DFT results

Calculations on TiTaAl in P63/mmc with DFT-LDA yield a computed band gap of 0.00 eV.
With r²SCAN+SOC, we obtain for Ru2RhNiAl4 in No. 25 (ε_[100] = -3%, uniaxial) a mean atomic volume of 12.7 Å³ per atom.
Calculations on CaTlN in P4/nmm with r²SCAN yield a bulk modulus B_0 of 64 GPa.
With CHGNet 0.3.0 (machine-learned potential), we obtain for Na3MnH6 in R-3 (-3.6% biaxial strain in the (11-20) plane) a wavenumber of the lowest-lying optical phonon at the Brillouin zone centre (negative if imaginary) of -166.8 cm^-1.
Calculations on Ga3AlAsSb3 in Pmm2 with HSE yield a computed band gap of 0.87 eV.
Calculations on BeCdGe2P4 in No. 82 with r²SCAN (remark: doubtful) yield a lattice thermal conductivity κ_L along c at 300 K of 19.35 W/(m·K).
With PBEsol+SOC, we obtain for Ti2AlN in R3m a mean density of states in a window of roughly ±0.2 eV centred on E_F of 0.473 states/eV per atom and a ⟨v_F⟩ of 3.443 10⁵ m/s.
Calculations on PdAuIn2 in No. 123 with GGA-PBEsol yield a room-temperature resistivity of 19.3 μΩ cm.
Calculations on Mo3Se3S2Te in P1 with rVV10 yield a mean atomic volume of 21.8 Å³ per atom.
With HSE12, we obtain for Mn2Fe4AlIn5 in No. 139 (remark: doubtful: it relaxed to a cell whose proportions differ from the given one's by over 8%) a mean density of states in a window of roughly ±0.4 eV centred on E_F of 0.216 states/eV per atom, a spin polarization P close to the Fermi level of 24.05 % and a maximum site-projected spin moment of 4.483 μ_B.
Calculations on MgIrZn in I4mm with r²SCAN yield a ρ_ph(300 K) in the ab plane of 12.61 μΩ cm, a phonon contribution to the c-axis resistivity at 300 K of 9.141 μΩ cm, a λ of 0.279 and an electronic MFP λ_e (T = 300 K) of 15.61 nm.
Calculations on Ca2CdSe2F2 in No. 115 with DD-r²SCANH yield a computed band gap of 3.78 eV.
Calculations on Ba4Zr3PbO12 in No. 229 with GGA-PBEsol yield an electron effective mass of 0.37 m_e.
Calculations on Li2PbGeS4 in No. 121 with DD-r²SCANH yield a computed minimum vertical band gap of 3.478 eV.
With DFT-LDA, we obtain for Pt2Si2S3O3 in No. 8 (remark: doubtful: it includes the strain energy of another functional's geometry) an enthalpy of mixing ΔH_mix from the C2/m end members PtSiS3 and PtSiO3 of -1.352 meV/atom.
With r²SCAN, we obtain for ordered Ba0.25Ca0.75S in No. 65 ([001], [100] shear strain component = +3%) a wavenumber of the lowest-lying optical phonon at the Brillouin zone centre (negative if imaginary) of 87.64 cm^-1, a mean high-frequency relative permittivity of 4.589 and a polarization-averaged long-wavelength refractive index of 2.142.